Computed values

orthorhombic Ca2 In1 (Pnma)
functional: r2SCAN+rVV10
mass density: 3.41 g/cm3
formation energy ΔE$_{cp}$ relative to the most competing phases: 0 meV atom⁻¹
energy of cohesion: 2.82 eV/atom
N(E$_{F}$): 0.65 per eV per atom

tetragonal Cu1 H1 Sc2 (I$\bar{4}$m2)
functional: DFT-r2SCAN
mass density: 4.26 g/cm3
formation energy ΔE$_{cp}$ relative to the most competing phases: 47 meV atom⁻¹
energy of cohesion: 3.95 eV/atom
N(E$_{F}$): 0.54 per eV per atom

hexagonal Te2 Th1 (P$\bar{6}$2m)
functional: r2SCAN+rVV10
mass density: 8.62 g/cm3
formation energy ΔE$_{cp}$ relative to the most competing phases: -44 meV atom⁻¹
energy of cohesion: 5.21 eV/atom
N(E$_{F}$): 0.05 per eV per atom

LiBe2B4 (Immm)
functional: DFT-r2SCAN
mass density: 2.07 g/cm3
formation energy ΔE$_{cp}$ relative to the most competing phases: 227 meV atom⁻¹
energy of cohesion: 4.80 eV/atom
N(E$_{F}$): 0.17 per eV per atom